{"compound": "NiCo2Fe", "space_group": "Cmme", "method": "DFT-r2SCAN", "mean Bader basin volume V_Bader of Fe [Å^3]": 10.4, "mean Bader basin volume V_Bader of Co [Å^3]": 11.1, "mean Bader basin volume V_Bader of Ni [Å^3]": 11.4}
{"compound": "CuNiCa", "space_group": "Imma", "method": "DFT-r2SCAN", "elastic stiffness constant C11 [GPa]": 129, "elastic stiffness constant C12 [GPa]": 55.3, "elastic stiffness constant C13 [GPa]": 74.7, "elastic stiffness constant C22 [GPa]": 148, "elastic stiffness constant C23 [GPa]": 63.3, "elastic stiffness constant C33 [GPa]": 126}